Simulation summary

LuPo (space group Fm-3m) was studied in r2SCAN, where its calculated band gap equals 0.00 eV.

a (010)-oriented CsTlTeSe2 surface (space group C2/m, #12) (film thickness 8.1 Å) was studied in HSE06, where its calculated band gap equals 0.61 eV.

Within HSE06, MgTi3O6 (space group R-3) is found to have a calculated band gap of 1.04 eV.

a (110)-oriented PdNiIn2 surface (space group Fm-3m, #225) (film thickness 9.0 Å) was studied in HSE06, where its calculated band gap equals 0.00 eV.